DFT results

| Compound | Space group | System | Theory | Result |
|---|---|---|---|---|
| Co1 Cu2 O24 P6 Ti3 | P1, no. 1 | - | r2SCAN+U | Cu 3d electron count per atom (filled states) 9.2; normalized first moment of the occupied Cu 3d projected density of states about the VBM -4.84 eV; Co 3d electron count per atom (filled states) 7.1; normalized first moment of the occupied Co 3d projected density of states about the VBM -2.23 eV; Ti 3d electron count per atom (filled states) 1.9; normalized first moment of the occupied Ti 3d projected density of states about the VBM -5.38 eV |
| C2 Ca1 Co1 Ru1 | I-4m2, no. 119 | - | r2SCAN | plasma energy ħω_p 3.87 eV; r.m.s. Fermi speed 4.65 ×10⁵ m/s; resistivity–mean free path product (ρλ) 16.2 ×10⁻¹⁶ Ω m²; plasma frequency along the direction where it is lowest 3.28 eV; plasma frequency along the direction where it is highest 4.14 eV; resistivity–mean free path product along the best axis 14.3 ×10⁻¹⁶ Ω m² |
| Cl8 H2 Ir1 Tl1 | P-1, no. 2 | - | r2SCAN+rVV10 | Tl 6s electron count per atom (filled states) 1.2; normalized first moment of the occupied Tl 6s projected density of states about the VBM -6.50 eV; Tl 6p electron count per atom (filled states) 1.2; Ir 5d electron count per atom (filled states) 7.4; normalized first moment of the occupied Ir 5d projected density of states about the VBM -2.61 eV; H 1s electron count per atom (filled states) 0.5 |
| Au14 Mn1 Sb1 | Amm2, no. 38 | - | r2SCAN | calculated bandgap 0.00 eV |
| Ga3 Ge2 Rh1 Sc2 Y1 | Amm2, no. 38 | - | r2SCAN | spectral reflectance R(λ) at 450 nm 55 %; spectral reflectance R(λ) at 550 nm 49 %; spectral reflectance R(λ) at 633 nm 50 %; spectral reflectance R(λ) at 650 nm 51 % |
| Hf4SnC2Sb | P-6m2 | 119Sn Mössbauer spectrum | r2SCAN | Sn isomer shift δ (vs. CaSnO3 or SnO2) 2.01 mm/s; ΔEQ(Sn) 2.41 mm/s; main component Vzz of the EFG tensor at Sn -29.1 ×10²¹ V/m²; (Vxx − Vyy)/Vzz at the Sn site 0.00 |
| talc (Mg3Si4O10(OH)2) | P-1, no. 2 | - | r2SCAN+rVV10 | stiffness matrix element C24 -4.9 GPa; stiffness matrix element C25 2.3 GPa; stiffness matrix element C26 0.8 GPa; stiffness matrix element C34 -2.1 GPa; stiffness matrix element C35 1.4 GPa; stiffness matrix element C36 -5.7 GPa |
| Ge3 Pd1 Sr2 | Fmmm, no. 69 | - | r2SCAN | Bader volume averaged over Sr sites 19.7 Å³; Bader volume averaged over Pd sites 27.0 Å³; Bader volume averaged over Ge sites 26.8 Å³ |
| C7H5ClN2O2 | P-1, no. 2 | - | r2SCAN+rVV10 | main component Vzz of the EFG tensor at Cl 37.7 ×10²¹ V/m²; (Vxx − Vyy)/Vzz at the Cl site 0.11; magnitude of CQ(Cl) 74.4 MHz; highest nuclear quadrupole resonance frequency of chlorine 37.3 MHz |
| Ga1 Ru1 Sc4 | P4/mmm, no. 123 | - | r2SCAN | average Bader charge of Sc 1.02 e; average Bader charge of Ru -2.36 e; average Bader charge of Ga -1.73 e |
| La1 Mo1 O4 | I4_1/a, no. 88 | - | r2SCAN+U | paramagnetic Curie–Weiss temperature 10 K |
| La2Rh2In | Immm | - | r2SCAN | density of electronic states at εF 0.69 per eV per atom |
| Ag5 O4 P1 Se1 | P4/nmm, no. 129 | - | r2SCAN | average electron effective mass 0.31 m_e |
| Br2 Ni5 O12 Se4 | P-1, no. 2 | - | r2SCAN+U | valence-band separation Ev1 − Ev2 within the VBM spin channel 0.02 eV |
| Ag1 Cu2 F4 | C2/c, no. 15 | - | r2SCAN | net spin moment 0.14 μ_B/atom |
| In1 Na1 O1 Se1 | Pmc2_1, no. 26 | - | r2SCAN shifted to the HSE06 gap | refractive index along the a axis at 589 nm 2.27; n (E ∥ b, λ = 589 nm) 2.11; RI at 589 nm (along c) 2.04 |
| Al1 Rh2 | Pnma, no. 62 | - | r2SCAN | color coordinate L* 85; CIELAB a* -3; yellowness (b*) 4; C* 6 |
| W4Mo5 | I4/mmm | - | r2SCAN | average Bader charge of W -0.08 e; average Bader charge of Mo 0.07 e |
| Al1 C1 Mn1 Sc2 | P4/mmm, no. 123 | - | r2SCAN | minimum manganese–carbon bond distance d_min 1.98 Å; minimum scandium–carbon bond distance d_min 2.25 Å; minimum scandium–aluminum bond distance d_min 3.00 Å |
| Ge4 Ir1 La2 Rh3 | P-4m2, no. 115 | - | r2SCAN | interband ε2 at 0.5 eV 35; interband ε2 at 0.75 eV 26; interband ε2 at 1 eV 25; interband ε2 at 1.25 eV 20; interband ε2 at 1.5 eV 17; interband ε2 at 2 eV 16 |
| Ba2 Cl1 F7 Mn1 Ni1 | P2_1/m, no. 11 | - | r2SCAN+U | calculated density 4.79 g cm⁻³ |
| Au1 In1 Sn1 | P-1, no. 2 | - | r2SCAN | minimum gold–tin bond distance d_min 2.80 Å; minimum gold–indium bond distance d_min 2.86 Å |
| K2CdCr2O8·2H2O | P-1, no. 2 | - | r2SCAN | stiffness matrix element C45 2.0 GPa; stiffness matrix element C46 0.9 GPa; stiffness matrix element C56 3.3 GPa |
| Cd1 Ge1 In2 N4 | I-42m, no. 121 | - | r2SCAN | main component Vzz of the EFG tensor at Cd 11.0 ×10²¹ V/m²; (Vxx − Vyy)/Vzz at the Cd site 0.00; main component Vzz of the EFG tensor at In 0.96 ×10²¹ V/m²; (Vxx − Vyy)/Vzz at the In site 0.00; magnitude of CQ(In) 17.9 MHz; highest nuclear quadrupole resonance frequency of indium 2.99 MHz |